First-principles data

- intermetallic Sc4Pd2PtAg (#166): r2SCAN meta-GGA nearest neighbours (Sc–Pt) 2.80 Å, nearest neighbours (Sc–Pd) 2.84 Å, nearest neighbours (Sc–Ag) 2.90 Å
- Sr7CaMnTi7O24 (R3m): r2SCAN+U nearest neighbours (Mn–O) 1.91 Å, nearest neighbours (Ti–O) 1.92 Å, nearest neighbours (Ca–O) 2.61 Å, nearest neighbours (Sr–O) 2.72 Å
- Ag3In5 (P63/mcm): r2SCAN meta-GGA nearest neighbours (In–In) 2.86 Å, nearest neighbours (Ag–In) 2.94 Å
- CsY5S8 (C2/m): r2SCAN+rVV10 nearest neighbours (Y–S) 2.65 Å, nearest neighbours (Cs–S) 3.64 Å
- intermetallic SrMg2InSn2 (#164): r2SCAN meta-GGA nearest neighbours (Mg–Sn) 2.95 Å, nearest neighbours (Mg–In) 3.08 Å, nearest neighbours (Sr–Sn) 3.46 Å
- NaRhSeS (#160): r2SCAN meta-GGA nearest neighbours (Rh–S) 2.43 Å, nearest neighbours (Rh–Se) 2.49 Å, nearest neighbours (Na–S) 2.87 Å
- Ca2Pd4GeAs3 (#115): r2SCAN meta-GGA nearest neighbours (Pd–As) 2.44 Å, nearest neighbours (Pd–Ge) 2.53 Å, nearest neighbours (Ca–As) 3.22 Å
- La2IrCu3Sn4 (P-4m2): r2SCAN meta-GGA nearest neighbours (Cu–Sn) 2.55 Å, nearest neighbours (Ir–Sn) 2.64 Å, nearest neighbours (La–Ir) 3.39 Å
- C9H14N3O10S3Sm (#2): r2SCAN+rVV10 nearest neighbours (H–O) 0.97 Å, nearest neighbours (H–C) 1.09 Å, nearest neighbours (C–O) 1.25 Å, nearest neighbours (N–C) 1.33 Å, nearest neighbours (C–S) 1.74 Å, nearest neighbours (Sm–O) 2.38 Å
- TlAuHfTe3 (thallium gold hafnium telluride) (#11): r2SCAN+rVV10 nearest neighbours (Au–Te) 2.71 Å, nearest neighbours (Hf–Te) 2.82 Å, nearest neighbours (Tl–Te) 3.39 Å
- AuSn3As (gold tin arsenide) (#12): r2SCAN+rVV10 nearest neighbours (Sn–As) 2.69 Å, nearest neighbours (Au–Sn) 2.71 Å
- La5Pd2Ge2 (lanthanum palladium germanide) (#64): r2SCAN meta-GGA nearest neighbours (Ge–Ge) 2.88 Å, nearest neighbours (La–Pd) 3.07 Å
- intermetallic Ba6RhPd2Ag (#146): r2SCAN meta-GGA nearest neighbours (Pd–Ag) 2.90 Å, nearest neighbours (Ba–Rh) 2.96 Å, nearest neighbours (Ba–Pd) 3.14 Å
- Sr3Ge2 (strontium germanide) (#127): r2SCAN meta-GGA nearest neighbours (Ge–Ge) 2.56 Å, nearest neighbours (Sr–Ge) 3.32 Å
- Ag2CdIBr3 (#1): r2SCAN+rVV10 nearest neighbours (Cd–Br) 2.62 Å, nearest neighbours (Ag–Br) 2.67 Å, nearest neighbours (Cd–I) 2.78 Å
- InPuSn2Br8 (indium plutonium tin bromide) (#2): r2SCAN+U nearest neighbours (Sn–Br) 2.70 Å, nearest neighbours (Pu–Br) 2.89 Å, nearest neighbours (In–Br) 3.23 Å